DFT results

compound; space group; system; theory; remark; result
initially bare Ni(111), after adsorbing 1.6 Cl per nm²; -; reaction Cl(g) → Cl(surface), 0.62 nm² cell; rev-vdW-DF2//r2SCAN+rVV10; r2SCAN+rVV10 missed its lab check; avg. reaction energy, zero to current coverage -3.61 eV
initially unpassivated ruthenium (0001) surface with fluorine adsorbed to an areal density of 15.9 atoms/nm²; -; surface unit cell of 0.76 nm²; r2SCAN+rVV10; this method missed its lab check on level shifts; "surface work function 7.56 eV; Φ(modified) − Φ(unmodified) 2.48 eV"
hexagonal Na₂CdSn; P6₃/mmc, No. 194; r2SCAN-relaxed structure; HSE06 hybrid DFT; its Fermi surface is small, so slight doping could change this greatly; "ballistic conductance per unit area across the (0001) plane 0.00704 ×10¹⁵ S/m²; ballistic conductance per unit area across the (10-10) plane 0.0189 ×10¹⁵ S/m²; ballistic conductance per unit area across the (11-20) plane 0.0189 ×10¹⁵ S/m²; ballistic conductance per unit area across the (10-11) plane 0.0178 ×10¹⁵ S/m²"
dehydrated a-SiO₂ (strained, exposed Si sites, 1.4 free OH nm⁻²); -; "O atom (in Cl4MoO; bonded to Mo, and to Si of the surface) of reacted MoOCl4 (inserted into a surface Si-O bond), coverage 0.69 × 10¹⁴ cm⁻²"; PBEsol ΔSCF on r2SCAN+rVV10 geometries; "not checked against measurements; one small patch, and a learned potential made the glass; the surface is metastable, as it has a lower form; other products may be lower"; O 1s core-level shift (CLS) from the line of O bound to Mo in gas-phase MoOCl₄ -1.54 eV
bare W(110); -; "reaction Ru(EtCp)2 → C14H17Ru* + H* (by C-H scission; Ru(EtCp)2 = bis(ethylcyclopentadienyl)ruthenium) at a full inhibitor layer of ethanol (bound by EtOH → C2H5O* + ½ H2; 6.7 per nm²), less one molecule per cell,, 1.48 nm² cell"; r2SCAN+rVV10; "not checked against measurements; the reference layer relaxed to a lower form"; "ETS − E(separated reactants) 0.93 eV; barrier height measured from the adsorbed state 1.54 eV; ΔETS, inhibited minus uninhibited surface, each at its best site 4.95 eV; final-state energy with products adsorbed, relative to reactants at infinite separation 0.13 eV"
O_i in a-In-Zn-O (In:Zn = 1:1); -; at a site where it rests at charge 0 as a peroxide ion, with O bonded to Zn at 2.16 Å, In at 2.18 Å, In at 2.30 Å, and O bonded to Zn at 2.16 Å, In at 2.16 Å, In at 2.39 Å, Fermi level at the conduction band minimum, against ½O2; r2SCAN meta-GGA; "a learned potential made the glass; not checked against measurements, and a related check on crystals missed; a single hole may be bound too weakly; one site in one model; a lower form of another sort isn't counted"; formation energy in charge state -1 0.57 eV
H-covered InP(001)-2×2; -; neutral Mg atom on In's site, one H on each dimer, 1.39 nm² cell; rev-vdW-DF2//r2SCAN+rVV10; "r2SCAN+rVV10 missed its lab check; a carrier lies partly on the slab's underside"; "segregation energy from the tenth atomic layer to the second atomic layer (negative if favourable) -0.23 eV; segregation energy from the tenth atomic layer to the fourth atomic layer (negative if favourable) -0.24 eV; segregation energy from the tenth atomic layer to the sixth atomic layer (negative if favourable) -0.06 eV; segregation energy from the tenth atomic layer to the eighth atomic layer (negative if favourable) -0.03 eV"
Cu(111) (clean surface); -; "surface Cu atom (bonded to 9 Cu, and to Cl of the adsorbate; level with the adsorbate-free surface's top heavy atom; one of 8 alike) beside reacted PCl3 (split into P (on Cu) and 3 × Cl (on Cu)), coverage 1.14 × 10¹⁴ cm⁻²"; PBEsol ΔSCF on r2SCAN+rVV10 geometries; "its lab check passed, but had no case like this; other products may be lower"; "copper 2p3/2 electron binding energy below the Fermi level after calibration against a single experimental peak 932.59 eV; copper 2p3/2 core-electron binding energy shift (ΔCEBE) from the same level in the substrate -0.22 eV"
Σ77 (645)[11-2] symmetric tilt grain boundary in fcc Rh; -; -; r2SCAN + Landauer transport; this method missed its lab check; "area-specific resistance 0.321 fΩ m²; mean reflection coefficient for electrons 41.8 %; Landauer conductance per unit area 1.300 ×10¹⁵ S/m²"
gaseous PCl2(OtBu); -; name: (tert-butoxy)dichlorophosphine; PBE0-D3(BJ)//ωB97X-D3(BJ); not checked against measurements; "VIE 9.54 eV; adiabatic ionisation energy 8.65 eV; AEA 1.00 eV; E(neutral) − E(anion) at the anion's equilibrium geometry 3.21 eV"
H-free a-SiO_xC_y with 9 at.% C (cell composition Si₄₂C₁₀O₆₄); -; one CO2 molecule, at the minimum-energy site of one simulation cell, centre 2.97 Å from the closest atom of the guest-free glass, closest contact O···O = 2.96 Å; rev-vdW-DF2 on r2SCAN+rVV10 geometries; "not checked against measurements; the glass is a bond-switching model; for the intact gas, which may also react with the glass"; incorporation energy relative to the isolated gas species (negative if bound) -0.35 eV
GaN(0001) with 0.75 ML NH₂ and 0.25 ML NH₃ on the top-layer Ga atoms; -; "band of the antisymmetric N-H stretch of weakly hydrogen-bonded NH2 bonded to Ga (the lower in wavenumber of 2 such; 3 modes per cell), 1.0 nm² supercell"; DFT (PBEsol); "not checked against measurements; the slab has an unscreened polarization field; rough, from few k-points"; IR band intensity per simulation cell (sum over both field directions parallel to the surface) 440 km/mol
orthorhombic NiSi; Pnma, No. 62; S(Ni); r2SCAN meta-GGA; -; "point-defect relaxation volume from a 192-site supercell calculation 11.5 Å³; separation between the defect atom and its nearest Si neighbour 2.20 angstrom; off-centre displacement of the S defect atom from its site 0.61 angstrom; Q_Bader(S), defect atom -1.46 e"
reduced-density amorphous InGaZnO₄ (ρ = 5.53 g cm⁻³); -; "hydroxyl's H at interstitial H (charge -1; with two electrons trapped on metals)"; HSE06 on r2SCAN geometries; "such values missed their lab check, which had only other elements; a learned potential made the glass; some sites may ionize in a larger cell; some sites aren't minima in HSE06; most sites include a lasting rearrangement of the glass; most sites are probably less stable than at charge +1"; "size of the quadrupole coupling C_Q of ²H (mean over the 3 sites where its O is bonded to 3 In) 0.259 MHz; ²H quadrupole coupling e²qQ/h (C_Q), average magnitude over the 4 sites with the H-bearing O bonded to 1 In and 1 Ga 0.218 MHz; size of the quadrupole coupling C_Q of ²H (mean over the 3 sites where its O is bonded to 1 In, 1 Ga and 1 Zn) 0.258 MHz; ²H quadrupole coupling e²qQ/h (C_Q), average magnitude over the 3 sites with the H-bearing O bonded to 1 In and 1 Zn 0.266 MHz"
parallel bilayer of H-MoTe2 in AbA AbA stacking; -; 1 GPa pressure applied perpendicular to the layers, first letter is the lowest site, anion sites in capitals; r2SCAN+rVV10; not checked against measurements; "ΔH relative to AbA BcB 128.69 meV per unit cell; interlayer spacing d (between the facing atomic planes) 4.077 angstrom"
monoclinic HfO₂; -; Cuᵢ, charge 0, spin 1/2, about C1 symmetry, nucleus: Hf with 7 O at 2.05 to 2.24 Å, 4.83 Å from the atom with the most spin; DD-PBE0 on HSE06 geometries; this charge is never the stable one; Voronoi spin population of the atom 0.012 electrons
a-In–Ga–Zn–O with cation ratio In:Ga:Zn = 2:1:1; -; O atom (neighbours Ga at 1.89 Å (which has 5 O), Ga at 1.94 Å (5 O), In at 2.05 Å (6 O)), defect-free quenched configuration #4, spectral broadening 1 eV, measured ZnO peak used as the energy calibration standard; r2SCAN with a full core hole; "not checked against measurements; a learned potential made the glass"; "σ_peak (O K-edge absorption, 1st of 3 peaks) 0.88 Mb; oxygen K-edge photoabsorption cross section at peak 2 of 3 0.90 Mb; σ_abs at the 3rd of 3 O K-edge peaks 0.47 Mb"
electron-impact cracking of SO₂(OH) gas to SO(OH)⁺ + O + 2e⁻; -; -; PBE0-D3(BJ)//ωB97X-D3(BJ); not checked against measurements; thermochemical threshold at 0 K 12.73 eV
4H-SiC; -; Mn(Si), 4H polytype, charge -2, spin 5/2, on the hexagonal site of Si, about C3v symmetry, nucleus: C with 4 Si at 1.87 to 1.91 Å, 4.79 Å from the atom with the most spin, mean of 3 alike; DD-PBE0 on HSE06 geometries; -; "carbon-13 contact hyperfine coupling 1.38 MHz; dipolar part of the ¹³C hyperfine interaction, (A∥ − A_iso)/2 0.23 MHz; Voronoi spin population of the atom 0.005 electrons"
isolated neutral Ar–Ni diatomic system; -; spin-polarized (unrestricted), lowest state found; scalar-relativistic r2SCAN; -; "N↑ − N↓ at 0.5 Å separation 0.00; N↑ − N↓ at 0.6 Å separation 0.00; N↑ − N↓ at 0.7 Å separation 0.00; N↑ − N↓ at 0.8 Å separation 0.00; N↑ − N↓ at 0.9 Å separation 0.00; N↑ − N↓ at 1 Å separation 0.00"
aqueous conversion of [Sc(OH)(H2O)5]²⁺ (octahedral, singlet) to [Sc(OH)(H2O)6]²⁺ (pentagonal bipyramidal, singlet); -; any H2O consumed or released counted as liquid water; PBE0-D3(BJ)/SMD//B3LYP-D4 with no outer waters; not checked against measurements; standard Gibbs energy change (ΔG°, 25 °C) 11.7 kJ mol⁻¹
isolated Au adatom at the A step of stepped Co(0001) (square microfacet); -; -; r2SCAN+rVV10; this method missed its lab check on barriers; "Ed on the upper terrace (hop mechanism) 0.106 eV; ledge diffusion barrier, hopping at the foot of the step 0.287 eV; interlayer hopping barrier Ea, upper step edge → lower terrace 0.487 eV; Ehrlich–Schwoebel barrier for hopping (step-descent saddle energy minus terrace saddle energy) 0.319 eV; Eex for descent of the step (from the upper edge) 0.278 eV; excess energy of the exchange-descent transition state over the terrace-diffusion transition state 0.110 eV"
beta-Si₃N₄; P6₃/m, No. 176; -; HSE06 hybrid DFT; -; "shortest Si–N distance around Si (×4) 1.73 angstrom; Si–N stretching force constant for the 4 nearest N neighbors 16.1 eV/Å²"
aqueous GeH₃-H + OH⁻ reaction (Ge-H bond broken); -; with 3 extra explicit water molecules and 1 M etchant, via an associative route; LC-ωPBE-D3(BJ)/SMD//B3LYP-D4; "this method missed its lab check; the change with temperature is unreliable; rough, as its top isn't a saddle; ωB97M-V's barriers for Ge and SiGe are far above those from measured etch rates"; common logarithm of the transition-state theory (TST) rate per bond per second in 1 molar etchant at 80 °C -6.7